First-principles data

r²SCAN predicts that an In atom (neighbours O at 2.12, 2.14, 2.19, 2.20, 2.22 and 2.33 Å; nearest metal In at 3.16 Å; 4.0 Å from the defect) at an O vacancy (charge +1; the missing O was bonded to 2 Ga and 1 Zn; nearest metals Ga at 1.8 Å, Ga at 1.8 Å, Zn at 2.4 Å, Ga at 3.9 Å and In at 3.9 Å) in amorphous InGaZnO4 (remark: not checked against measurements; a learned potential made the glass; this method's Ga and In couplings were 30 to 70% too small in two measured radicals; the isotropic part lacks core polarization; this form is never the stable one in HSE06) has a Fermi contact term for ¹¹⁵In of -15.0 MHz, a smallest-magnitude principal value of the ¹¹⁵In hyperfine tensor of -14.0 MHz, a ¹¹⁵In hyperfine coupling tensor principal component (intermediate in magnitude) of -15.4 MHz and a ¹¹⁵In hyperfine coupling tensor principal component (largest in magnitude) of -15.5 MHz.
r²SCAN predicts that an In atom (neighbours O at 2.09, 2.14, 2.14, 2.14 and 2.25 Å; nearest metal In at 2.92 Å; 4.5 Å from the defect) at an O vacancy (charge +1; the missing O was bonded to 3 In; nearest metals In at 1.9 Å, In at 2.1 Å, In at 2.7 Å, Zn at 3.0 Å and Zn at 3.3 Å) in amorphous indium-zinc oxide (1:1 In:Zn) (remark: not checked against measurements; a learned potential made the glass; this method's Ga and In couplings were 30 to 70% too small in two measured radicals; the isotropic part lacks core polarization; this form is never the stable one in HSE06) has a Fermi contact term for ¹¹⁵In of -24.2 MHz, a smallest-magnitude principal value of the ¹¹⁵In hyperfine tensor of -23.0 MHz, a ¹¹⁵In hyperfine coupling tensor principal component (intermediate in magnitude) of -24.7 MHz and a ¹¹⁵In hyperfine coupling tensor principal component (largest in magnitude) of -24.9 MHz.
LAK on r2SCAN geometries predicts that an In atom (neighbours O at 2.12, 2.13, 2.17, 2.27 and 2.34 Å; nearest metal Ga at 3.02 Å; 2.17 Å from the defect) with the most spin in its sphere at an O vacancy (charge +1; the missing O was bonded to 2 In and 2 Zn; nearest metals Zn at 1.8 Å, In at 2.2 Å, In at 2.5 Å, Zn at 2.6 Å and Ga at 3.3 Å) in amorphous InGaZnO_x (In/Ga/Zn molar ratio 1/1/2) (remark: not checked against measurements; a learned potential made the glass; the isotropic part lacks core polarization; this form is never the stable one in HSE06) has a Fermi contact term for ¹¹⁵In of 1192 MHz, a smallest-magnitude principal value of the ¹¹⁵In hyperfine tensor of 1139 MHz, a ¹¹⁵In hyperfine coupling tensor principal component (intermediate in magnitude) of 1139 MHz and a ¹¹⁵In hyperfine coupling tensor principal component (largest in magnitude) of 1298 MHz.
r²SCAN predicts that an In atom (neighbours O at 2.08, 2.14, 2.17, 2.17 and 2.23 Å; nearest metal Ga at 3.14 Å; 4.77 Å from the defect) at an O vacancy holding one H (charge 0; as H on metal; the missing O was bonded to 2 Ga; nearest metals Ga at 1.6 Å, Ga at 1.9 Å, Ga at 2.6 Å, In at 3.2 Å and Ga at 3.5 Å) in amorphous indium-gallium oxide (1:2 In:Ga) (remark: not checked against measurements; a learned potential made the glass; it may ionize in a larger cell; this method's Ga and In couplings were 30 to 70% too small in two measured radicals; the isotropic part lacks core polarization; this form is never the stable one in HSE06) has a Fermi contact term for ¹¹⁵In of 96.8 MHz, a smallest-magnitude principal value of the ¹¹⁵In hyperfine tensor of 95.2 MHz, a ¹¹⁵In hyperfine coupling tensor principal component (intermediate in magnitude) of 95.5 MHz and a ¹¹⁵In hyperfine coupling tensor principal component (largest in magnitude) of 99.6 MHz.
LAK on r2SCAN geometries predicts that an In atom (neighbours O at 2.05, 2.12, 2.17 and 2.20 Å; nearest metal Zn at 2.93 Å; 2.05 Å from the defect) at an O vacancy (charge +1; the missing O was bonded to 1 In and 2 Zn; nearest metals Zn at 1.9 Å, Zn at 1.9 Å, In at 2.1 Å, Zn at 3.3 Å and Zn at 3.4 Å) in amorphous indium-zinc oxide (1:2 In:Zn) (remark: not checked against measurements; a learned potential made the glass; the isotropic part lacks core polarization; this form is never the stable one in HSE06) has a Fermi contact term for ¹¹⁵In of 560 MHz, a smallest-magnitude principal value of the ¹¹⁵In hyperfine tensor of 523 MHz, a ¹¹⁵In hyperfine coupling tensor principal component (intermediate in magnitude) of 529 MHz and a ¹¹⁵In hyperfine coupling tensor principal component (largest in magnitude) of 628 MHz.
LAK on r2SCAN geometries predicts that an In atom (neighbours O at 2.08, 2.08, 2.09, 2.10 and 2.26 Å; nearest metal Ga at 3.29 Å; 6.06 Å from the defect) at an O vacancy holding one H (charge 0; as H on metal; the missing O was bonded to 2 In and 1 Ga; nearest metals Ga at 1.8 Å, In at 2.3 Å, In at 2.6 Å, In at 3.7 Å and In at 3.7 Å) in amorphous indium-gallium oxide (1:1 In:Ga) (remark: not checked against measurements; a learned potential made the glass; it may ionize in a larger cell; the isotropic part lacks core polarization; this form is never the stable one in HSE06) has a Fermi contact term for ¹¹⁵In of 89.0 MHz, a smallest-magnitude principal value of the ¹¹⁵In hyperfine tensor of 87.0 MHz, a ¹¹⁵In hyperfine coupling tensor principal component (intermediate in magnitude) of 87.0 MHz and a ¹¹⁵In hyperfine coupling tensor principal component (largest in magnitude) of 92.0 MHz.
LAK on r2SCAN geometries gives an In atom (neighbours O at 2.09, 2.10, 2.16, 2.19 and 2.23 Å; nearest metal Ga at 3.16 Å; 2.49 Å from the defect) at an O vacancy (charge +1; the missing O was bonded to 3 In and 1 Ga; nearest metals Ga at 1.8 Å, In at 2.4 Å, In at 2.5 Å, In at 2.6 Å and Zn at 3.0 Å) in amorphous In-Ga-Zn oxide (In:Ga:Zn = 1:3:2) (remark: not checked against measurements; a learned potential made the glass; the isotropic part lacks core polarization; this form is never the stable one in HSE06) a Fermi contact term for ¹¹⁵In of 70.0 MHz, a smallest-magnitude principal value of the ¹¹⁵In hyperfine tensor of 66.0 MHz, a ¹¹⁵In hyperfine coupling tensor principal component (intermediate in magnitude) of 67.0 MHz and a ¹¹⁵In hyperfine coupling tensor principal component (largest in magnitude) of 77.0 MHz.
r²SCAN gives an In atom (neighbours O at 2.07, 2.09, 2.11, 2.17 and 2.17 Å; nearest metal Zn at 3.08 Å; 2.55 Å from the defect) at interstitial H (charge 0; as H on metal; nearest metals Zn at 1.7 Å, Zn at 2.0 Å, Zn at 2.5 Å, In at 2.6 Å and Zn at 3.0 Å) in amorphous InGaZnO_x (In/Ga/Zn molar ratio 5/1/6) (remark: a learned potential made the glass; the structure isn't a minimum in HSE06; this method's Ga and In couplings were 30 to 70% too small in two measured radicals; the isotropic part lacks core polarization; this form is never the stable one in HSE06) a Fermi contact term for ¹¹⁵In of -47.9 MHz, a smallest-magnitude principal value of the ¹¹⁵In hyperfine tensor of -46.7 MHz, a ¹¹⁵In hyperfine coupling tensor principal component (intermediate in magnitude) of -47.0 MHz and a ¹¹⁵In hyperfine coupling tensor principal component (largest in magnitude) of -49.9 MHz.
r²SCAN predicts that an In atom (neighbours O at 2.13, 2.16, 2.28, 2.29 and 2.39 Å; nearest metal Ga at 3.21 Å; 1.94 Å from the defect) with the most spin in its sphere at an O vacancy (charge +1; the missing O was bonded to 3 In and 1 Ga; nearest metals In at 1.9 Å, In at 2.0 Å, Ga at 2.4 Å, In at 2.8 Å and Zn at 3.3 Å) in amorphous InGaZnO_x (In/Ga/Zn molar ratio 2/1/1) (remark: not checked against measurements; a learned potential made the glass; it may ionize in a larger cell; this method's Ga and In couplings were 30 to 70% too small in two measured radicals; the isotropic part lacks core polarization; this form is never the stable one in HSE06) has a Fermi contact term for ¹¹⁵In of 3939 MHz, a smallest-magnitude principal value of the ¹¹⁵In hyperfine tensor of 3874 MHz, a ¹¹⁵In hyperfine coupling tensor principal component (intermediate in magnitude) of 3876 MHz and a ¹¹⁵In hyperfine coupling tensor principal component (largest in magnitude) of 4067 MHz.
r²SCAN gives an In atom (neighbours O at 2.06, 2.15, 2.18 and 2.24 Å; nearest metal Ga at 3.04 Å; 3.74 Å from the defect) with the most spin in its sphere at an O vacancy holding one H (charge 0; as H on metal; the missing O was bonded to 3 Ga; nearest metals Ga at 1.8 Å, Ga at 2.1 Å, Ga at 2.3 Å, Ga at 3.2 Å and Ga at 3.3 Å) in amorphous indium-gallium oxide (1:5 In:Ga) (remark: not checked against measurements; a learned potential made the glass; it may ionize in a larger cell; this method's Ga and In couplings were 30 to 70% too small in two measured radicals; the isotropic part lacks core polarization; this form is never the stable one in HSE06) a Fermi contact term for ¹¹⁵In of 2867 MHz, a smallest-magnitude principal value of the ¹¹⁵In hyperfine tensor of 2801 MHz, a ¹¹⁵In hyperfine coupling tensor principal component (intermediate in magnitude) of 2812 MHz and a ¹¹⁵In hyperfine coupling tensor principal component (largest in magnitude) of 2987 MHz.
HSE06 on r2SCAN geometries predicts that an In atom (neighbours O at 2.12, 2.14, 2.14, 2.14 and 2.18 Å; nearest metal Zn at 3.18 Å; 4.81 Å from the defect) at an O vacancy holding one H (charge 0; as H on metal; the missing O was bonded to 2 In and 1 Zn; nearest metals In at 2.0 Å, In at 2.0 Å, Zn at 3.0 Å, Zn at 3.3 Å and In at 3.7 Å) in amorphous indium-zinc oxide (2:1 In:Zn) (remark: not checked against measurements; a learned potential made the glass; it may ionize in a larger cell; this method's Ga and In couplings were 30 to 70% too small in two measured radicals; the isotropic part lacks core polarization; this form is never the stable one in HSE06) has a Fermi contact term for ¹¹⁵In of 62.0 MHz, a smallest-magnitude principal value of the ¹¹⁵In hyperfine tensor of 61.2 MHz, a ¹¹⁵In hyperfine coupling tensor principal component (intermediate in magnitude) of 61.6 MHz and a ¹¹⁵In hyperfine coupling tensor principal component (largest in magnitude) of 63.3 MHz.
r²SCAN predicts that an In atom (neighbours O at 2.04, 2.14, 2.22 and 2.23 Å; nearest metal Ga at 3.17 Å; 1.97 Å from the defect) with the most spin in its sphere at an O vacancy (charge +1; the missing O was bonded to 4 In; nearest metals In at 2.0 Å, In at 2.3 Å, In at 2.6 Å, In at 3.4 Å and In at 3.9 Å) in amorphous In-Ga oxide (In:Ga = 3:1) (remark: not checked against measurements; a learned potential made the glass; it may ionize in a larger cell; this method's Ga and In couplings were 30 to 70% too small in two measured radicals; the isotropic part lacks core polarization; this form is never the stable one in HSE06) has a Fermi contact term for ¹¹⁵In of 2037 MHz, a smallest-magnitude principal value of the ¹¹⁵In hyperfine tensor of 1972 MHz, a ¹¹⁵In hyperfine coupling tensor principal component (intermediate in magnitude) of 1976 MHz and a ¹¹⁵In hyperfine coupling tensor principal component (largest in magnitude) of 2165 MHz.
r²SCAN gives an In atom (neighbours O at 2.02, 2.11, 2.13, 2.17 and 2.45 Å; nearest metal In at 3.24 Å; 4.25 Å from the defect) at an O vacancy (charge +1; the missing O was bonded to 2 In and 1 Ga; nearest metals Ga at 1.9 Å, In at 2.2 Å, In at 2.6 Å, In at 3.5 Å and In at 3.7 Å) in amorphous InGaZnO_x (In/Ga/Zn molar ratio 3/1/1) (remark: not checked against measurements; a learned potential made the glass; it may ionize in a larger cell; this method's Ga and In couplings were 30 to 70% too small in two measured radicals; the isotropic part lacks core polarization; this form is never the stable one in HSE06) a Fermi contact term for ¹¹⁵In of 398 MHz, a smallest-magnitude principal value of the ¹¹⁵In hyperfine tensor of 392 MHz, a ¹¹⁵In hyperfine coupling tensor principal component (intermediate in magnitude) of 392 MHz and a ¹¹⁵In hyperfine coupling tensor principal component (largest in magnitude) of 409 MHz.
LAK on r2SCAN geometries predicts that an In atom (neighbours O at 2.07, 2.07, 2.10 and 2.16 Å; nearest metal In at 3.09 Å; 2.15 Å from the defect) at an O vacancy (charge +1; the missing O was bonded to 2 In and 1 Zn; nearest metals In at 2.0 Å, Zn at 2.1 Å, In at 2.2 Å, Ga at 3.5 Å and In at 3.5 Å) in amorphous InGaZnO_x (In/Ga/Zn molar ratio 4/2/3) (remark: not checked against measurements; a learned potential made the glass; it may ionize in a larger cell; the isotropic part lacks core polarization; this form is never the stable one in HSE06) has a Fermi contact term for ¹¹⁵In of 1015 MHz, a smallest-magnitude principal value of the ¹¹⁵In hyperfine tensor of 985 MHz, a ¹¹⁵In hyperfine coupling tensor principal component (intermediate in magnitude) of 990 MHz and a ¹¹⁵In hyperfine coupling tensor principal component (largest in magnitude) of 1069 MHz.
HSE06 on r2SCAN geometries gives an In atom (neighbours O at 2.06, 2.13, 2.14, 2.19, 2.26 and 2.53 Å; nearest metal Ga at 3.07 Å; 4.97 Å from the defect) at an O vacancy holding one H (charge 0; as H on metal; the missing O was bonded to 2 In and 2 Ga; nearest metals In at 1.7 Å, Zn at 1.8 Å, Ga at 2.2 Å, Ga at 3.2 Å and Ga at 3.6 Å) in amorphous InGaZnO_x (In/Ga/Zn molar ratio 2/3/1) (remark: not checked against measurements; a learned potential made the glass; it may ionize in a larger cell; this method's Ga and In couplings were 30 to 70% too small in two measured radicals; the isotropic part lacks core polarization; this form is never the stable one in HSE06) a Fermi contact term for ¹¹⁵In of 94.0 MHz, a smallest-magnitude principal value of the ¹¹⁵In hyperfine tensor of 92.0 MHz, a ¹¹⁵In hyperfine coupling tensor principal component (intermediate in magnitude) of 92.0 MHz and a ¹¹⁵In hyperfine coupling tensor principal component (largest in magnitude) of 97.0 MHz.
LAK on r2SCAN geometries predicts that the metal with the most spin at an O vacancy holding one H (charge 0; with one electron trapped on metals) in amorphous InGaZnO_x (In/Ga/Zn molar ratio 2/1/3) (remark: not checked against measurements; a learned potential made the glass; the isotropic part lacks core polarization; such forms are almost never the stable ones; most sites may ionize in a larger cell) has an isotropic ¹¹⁵In hyperfine coupling (mean over 4 sites where that is In) of 3019 MHz, a minimum isotropic ¹¹⁵In hyperfine coupling constant among 4 sites where that atom is In of 1651 MHz, a ¹¹⁵In isotropic hyperfine parameter a_iso (upper end of the range over 4 sites where that metal is In) of 5365 MHz and a scatter (1σ) of the isotropic ¹¹⁵In hyperfine coupling (over 4 sites where that is In) of 1644 MHz.